Compound & System & Functional & Remark & Result \\
\hline
aqueous C2H10N2²⁺ & singlet, protonated at amine N ×2; ligand, in any protonation state: ethylenediamine & ωB97M-V/SMD//B3LYP-D4 with no outer waters & - & highest occupied molecular orbital (HOMO) energy -13.048 eV; ε$_{LUMO}$ (orbital may be diffuse) 0.989 eV; solvation free energy (continuum model) -981.4 kJ/mol; dipole moment about the center of mass 0.00 D \\
[HfCl$_2$(OH)$_3$(H$_2$O)]⁻ dissolved in water & singlet with an octahedral ligand arrangement & ωB97M-V/SMD//B3LYP-D4 with no outer waters & - & highest occupied molecular orbital (HOMO) energy -9.733 eV; ε$_{LUMO}$ (orbital may be diffuse) 0.653 eV; solvation free energy (continuum model) -284.9 kJ/mol; dipole moment about the center of mass 6.07 D \\
[ZnCl$_2$(OH)(H$_2$O)]⁻ dissolved in water & tetrahedral geometry, singlet state & ωB97M-V/SMD//B3LYP-D4 with no outer waters & - & highest occupied molecular orbital (HOMO) energy -9.810 eV; ε$_{LUMO}$ (orbital may be diffuse) 0.878 eV; solvation free energy (continuum model) -282.9 kJ/mol; dipole moment about the center of mass 8.08 D \\
aqueous [Ti(OH)2(H2O)4]⁺ & octahedral, doublet & ωB97M-V/SMD//B3LYP-D4 with no outer waters & - & highest occupied molecular orbital (HOMO) energy -8.258 eV; ε$_{LUMO}$ (orbital may be diffuse) 0.453 eV; solvation free energy (continuum model) -357.1 kJ/mol; dipole moment about the center of mass 3.32 D \\
[SnCl$_2$(H$_2$O)$_4$]²⁺ complex in water & singlet with an octahedral ligand arrangement & ωB97M-V/SMD//B3LYP-D4 with no outer waters & - & highest occupied molecular orbital (HOMO) energy -11.581 eV; ε$_{LUMO}$ (orbital may be diffuse) -1.112 eV; solvation free energy (continuum model) -1057.0 kJ/mol; dipole moment about the center of mass 18.93 D \\
aqueous [Y(HO2)(H2O)6]²⁺ & distorted dodecahedral, singlet, ligand bound by 1 O and 1 OH, protonated at coordinated O; ligand, in any protonation state: peroxide & ωB97M-V/SMD//B3LYP-D4 with no outer waters & - & highest occupied molecular orbital (HOMO) energy -9.995 eV; ε$_{LUMO}$ (orbital may be diffuse) 0.335 eV; solvation free energy (continuum model) -970.8 kJ/mol; dipole moment about the center of mass 12.91 D \\
[SnF$_2$(OH)$_3$(H$_2$O)]⁻ dissolved in water & singlet with an octahedral ligand arrangement & ωB97M-V/SMD//B3LYP-D4 with no outer waters & - & highest occupied molecular orbital (HOMO) energy -10.703 eV; ε$_{LUMO}$ (orbital may be diffuse) 0.377 eV; solvation free energy (continuum model) -328.9 kJ/mol; dipole moment about the center of mass 6.73 D \\
[Ni(C$_5$H$_5$N)(H$_2$O)$_5$]²⁺ complex in water & octahedral, triplet, ligand bound by 1 ring N; ligand, in any protonation state: pyridine & ωB97M-V/SMD//B3LYP-D4 with no outer waters & - & highest occupied molecular orbital (HOMO) energy -10.031 eV; ε$_{LUMO}$ (orbital may be diffuse) 0.439 eV; solvation free energy (continuum model) -819.4 kJ/mol; dipole moment about the center of mass 4.56 D \\
[Hf(C$_3$H$_2$O$_4$)$_2$(H$_2$O)$_3$] (solvent: water) & distorted pentagonal bipyramidal, singlet, ligand bound by 4 carboxyl O; ligand, in any protonation state: malonate & ωB97M-V/SMD//B3LYP-D4 with no outer waters & - & highest occupied molecular orbital (HOMO) energy -10.176 eV; ε$_{LUMO}$ (orbital may be diffuse) 0.532 eV; solvation free energy (continuum model) -346.8 kJ/mol; electric dipole moment 23.87 D \\
monocation [CdCl(H$_2$O)$_5$]⁺ in water solution & singlet with an octahedral ligand arrangement & ωB97M-V/SMD//B3LYP-D4 with no outer waters & - & highest occupied molecular orbital (HOMO) energy -10.147 eV; ε$_{LUMO}$ (orbital may be diffuse) 0.309 eV; solvation free energy (continuum model) -382.6 kJ/mol; dipole moment about the center of mass 13.63 D \\
[MoF$_4$(OH)$_2$]²⁻ anion in water & oct., spin mult. 3 & ωB97M-V/SMD//B3LYP-D4 with no outer waters & - & highest occupied molecular orbital (HOMO) energy -7.705 eV; ε$_{LUMO}$ (orbital may be diffuse) 0.605 eV; solvation free energy (continuum model) -879.0 kJ/mol; dipole moment about the center of mass 5.04 D \\
aqueous [Hf(OH)3(H2O)4]⁺ & pentagonal bipyramidal, singlet & ωB97M-V/SMD//B3LYP-D4 with no outer waters & - & highest occupied molecular orbital (HOMO) energy -10.755 eV; ε$_{LUMO}$ (orbital may be diffuse) 0.475 eV; solvation free energy (continuum model) -413.0 kJ/mol; dipole moment about the center of mass 12.13 D \\
CH$_2$N$_4$ in an aqueous medium & singlet, protonated at ring N; ligand, in any protonation state: tetrazolate & ωB97M-V/SMD//B3LYP-D4 with no outer waters & - & highest occupied molecular orbital (HOMO) energy -11.081 eV; ε$_{LUMO}$ (orbital may be diffuse) 1.472 eV; solvation free energy (continuum model) -57.6 kJ/mol; electric dipole moment 7.49 D \\
[Sb(C$_6$H$_4$O$_2$)(OH)(H$_2$O)] (solvent: water) & seesaw, singlet, ligand bound by 2 phenolic O; ligand, in any protonation state: catecholate & ωB97M-V/SMD//B3LYP-D4 with no outer waters & - & highest occupied molecular orbital (HOMO) energy -7.922 eV; ε$_{LUMO}$ (orbital may be diffuse) 0.841 eV; solvation free energy (continuum model) -108.4 kJ/mol; electric dipole moment 9.84 D \\
aqueous [RuF5(OH)]³⁻ ion & geometry: octahedral, multiplicity: 2 & ωB97M-V/SMD//B3LYP-D4 with no outer waters & - & highest occupied molecular orbital (HOMO) energy -7.269 eV; ε$_{LUMO}$ (orbital may be diffuse) 1.190 eV; solvation free energy (continuum model) -1907.5 kJ/mol; dipole moment about the center of mass 2.43 D \\
[MoO$_2$(H$_2$PO$_4$)(OH)(H$_2$O)$_2$] (solvent: water) & distorted octahedral, singlet, ligand bound by 1 phosphoryl O, protonated at phosphoryl O ×2; ligand, in any protonation state: phosphate & ωB97M-V/SMD//B3LYP-D4 with no outer waters & - & highest occupied molecular orbital (HOMO) energy -11.225 eV; ε$_{LUMO}$ (orbital may be diffuse) -0.128 eV; solvation free energy (continuum model) -185.2 kJ/mol; electric dipole moment 16.55 D \\
aqueous [GaCl4]⁻ & tetrahedral, singlet & ωB97M-V/SMD//B3LYP-D4 with no outer waters & - & highest occupied molecular orbital (HOMO) energy -10.611 eV; ε$_{LUMO}$ (orbital may be diffuse) 0.405 eV; solvation free energy (continuum model) -173.4 kJ/mol; dipole moment about the center of mass 0.01 D \\
[NbO(C$_2$H$_4$NO$_2$)(OH)$_2$(H$_2$O)] (solvent: water) & distorted octahedral, singlet, ligand bound by 1 amine N and 1 carboxyl O; ligand, in any protonation state: glycinate & ωB97M-V/SMD//B3LYP-D4 with no outer waters & - & highest occupied molecular orbital (HOMO) energy -10.399 eV; ε$_{LUMO}$ (orbital may be diffuse) 0.698 eV; solvation free energy (continuum model) -145.6 kJ/mol; electric dipole moment 9.71 D \\
[Fe(C$_6$H$_4$O$_2$)(H$_2$O)$_4$] (solvent: water) & octahedral, quintet, ligand bound by 2 phenolic O; ligand, in any protonation state: catecholate & ωB97M-V/SMD//B3LYP-D4 with no outer waters & - & highest occupied molecular orbital (HOMO) energy -6.963 eV; ε$_{LUMO}$ (orbital may be diffuse) 0.540 eV; solvation free energy (continuum model) -261.9 kJ/mol; electric dipole moment 19.39 D \\
monocation [Cd(C$_5$H$_7$O$_2$)(H$_2$O)$_5$]⁺ in water solution & pentagonal bipyramidal, singlet, ligand bound by 2 carbonyl O; ligand, in any protonation state: acetylacetonate & ωB97M-V/SMD//B3LYP-D4 with no outer waters & - & highest occupied molecular orbital (HOMO) energy -8.681 eV; ε$_{LUMO}$ (orbital may be diffuse) 0.409 eV; solvation free energy (continuum model) -296.5 kJ/mol; dipole moment about the center of mass 6.11 D \\
[ZrF$_2$(H$_2$O)$_6$]²⁺ complex in water & singlet complex with a dodecahedral structure & ωB97M-V/SMD//B3LYP-D4 with no outer waters & - & highest occupied molecular orbital (HOMO) energy -12.771 eV; ε$_{LUMO}$ (orbital may be diffuse) 0.321 eV; solvation free energy (continuum model) -1027.3 kJ/mol; dipole moment about the center of mass 18.54 D \\
aqueous [ReO2F3(HF)] & distorted octahedral, singlet & ωB97M-V/SMD//B3LYP-D4 with no outer waters & - & highest occupied molecular orbital (HOMO) energy -12.788 eV; ε$_{LUMO}$ (orbital may be diffuse) -1.882 eV; solvation free energy (continuum model) -43.2 kJ/mol; electric dipole moment 3.70 D \\
[Cu(NH$_3$)$_3$(H$_2$O)$_2$]²⁺ complex in water & square pyramidal, doublet & ωB97M-V/SMD//B3LYP-D4 with no outer waters & - & highest occupied molecular orbital (HOMO) energy -10.279 eV; ε$_{LUMO}$ (orbital may be diffuse) -0.582 eV; solvation free energy (continuum model) -874.3 kJ/mol; dipole moment about the center of mass 1.14 D \\
aqueous-phase [Fe(NH$_3$)$_4$(H$_2$O)$_2$]3+ & octahedrally coordinated, sextet spin state & ωB97M-V/SMD//B3LYP-D4 with no outer waters & - & highest occupied molecular orbital (HOMO) energy -10.913 eV; ε$_{LUMO}$ (orbital may be diffuse) -2.064 eV; solvation free energy (continuum model) -1832.4 kJ/mol; dipole moment about the center of mass 1.65 D \\
[MoO$_2$(C$_9$H$_6$NO)(OH)(H$_2$O)] (solvent: water) & distorted octahedral, singlet, ligand bound by 1 phenolic O and 1 ring N; ligand, in any protonation state: 8-hydroxyquinolinate & ωB97M-V/SMD//B3LYP-D4 with no outer waters & - & highest occupied molecular orbital (HOMO) energy -8.300 eV; ε$_{LUMO}$ (orbital may be diffuse) -0.322 eV; solvation free energy (continuum model) -108.4 kJ/mol; electric dipole moment 14.52 D \\
aqueous [NbO(OH)2(H2O)3]⁺ ion & distorted coordination octahedron, total spin 0 & ωB97M-V/SMD//B3LYP-D4 with no outer waters & - & highest occupied molecular orbital (HOMO) energy -11.455 eV; ε$_{LUMO}$ (orbital may be diffuse) 0.440 eV; solvation free energy (continuum model) -406.2 kJ/mol; dipole moment about the center of mass 13.48 D \\
monocation [Ni(NH$_3$)$_3$(OH)(H$_2$O)$_2$]⁺ in water solution & oct., spin mult. 3 & ωB97M-V/SMD//B3LYP-D4 with no outer waters & - & highest occupied molecular orbital (HOMO) energy -9.267 eV; ε$_{LUMO}$ (orbital may be diffuse) 0.684 eV; solvation free energy (continuum model) -288.3 kJ/mol; dipole moment about the center of mass 8.20 D \\
aqueous [Fe(NH3)4(H2O)2]²⁺ & octahedral, quintet & ωB97M-V/SMD//B3LYP-D4 with no outer waters & a species may have a lower form & highest occupied molecular orbital (HOMO) energy -8.368 eV; ε$_{LUMO}$ (orbital may be diffuse) 0.537 eV; solvation free energy (continuum model) -809.3 kJ/mol; dipole moment about the center of mass 3.31 D \\
[Ni(C$_6$H$_6$O$_7$)(H$_2$O)$_3$] (solvent: water) & octahedral, triplet, ligand bound by 1 alcohol OH and 2 carboxyl O, protonated at carboxyl O and coordinated alcohol O; ligand, in any protonation state: citrate & ωB97M-V/SMD//B3LYP-D4 with no outer waters & - & highest occupied molecular orbital (HOMO) energy -9.720 eV; ε$_{LUMO}$ (orbital may be diffuse) 0.588 eV; solvation free energy (continuum model) -268.0 kJ/mol; electric dipole moment 19.50 D \\
[SiO(H$_2$SiO$_4$)(H$_3$SiO$_4$)(OH)]²⁻ anion in water & tetrahedral, singlet, ligand bound by 2 O, protonated at O ×5; ligand, in any protonation state: silicate & ωB97M-V/SMD//B3LYP-D4 with no outer waters & - & highest occupied molecular orbital (HOMO) energy -9.834 eV; ε$_{LUMO}$ (orbital may be diffuse) 0.678 eV; solvation free energy (continuum model) -840.4 kJ/mol; dipole moment about the center of mass 4.70 D \\
aqueous-phase [Cr(NH$_3$)$_4$(H$_2$O)$_2$]3+ & octahedrally coordinated, quartet spin state & ωB97M-V/SMD//B3LYP-D4 with no outer waters & - & highest occupied molecular orbital (HOMO) energy -11.997 eV; ε$_{LUMO}$ (orbital may be diffuse) 0.109 eV; solvation free energy (continuum model) -1866.5 kJ/mol; dipole moment about the center of mass 0.05 D \\
[Ti(C$_4$H$_3$O$_5$)(OH)(H$_2$O)$_2$] (solvent: water) & distorted octahedral, singlet, ligand bound by 1 alcohol O and 2 carboxyl O; ligand, in any protonation state: L-malate & ωB97M-V/SMD//B3LYP-D4 with no outer waters & - & highest occupied molecular orbital (HOMO) energy -10.053 eV; ε$_{LUMO}$ (orbital may be diffuse) -0.007 eV; solvation free energy (continuum model) -207.3 kJ/mol; electric dipole moment 16.94 D \\